DFT results

| formula | space group | system | theory | remark | result |
|---|---|---|---|---|---|
| InGaZnO₄ | P2/m, monoclinic | (Li_Zn + Sn_Ga) complex, with its cations ordered, in its lowest form at each charge | HSE06 | the supercell may bias an open shell's anisotropy; not checked against measurements | change in formation energy per unit tensile biaxial strain in the (001) plane for charge state +1 with the Fermi level at the valence band maximum -17 meV/%; rate of change of formation energy with axial tensile strain, stress applied along [100] only, charge +1, electron chemical potential at the valence band maximum -11 meV/% |
| alpha-quartz SiO₂ | - | (Hf_Si + Hᵢ) complex, net spin 0 μB at charge +1 and 1 μB at charge 0 | DD-r2SCAN | one charge is never the lowest (negative U) | ε(0/1+) − Ev 7.42 eV; Ec − ε(0/1+) 3.16 eV |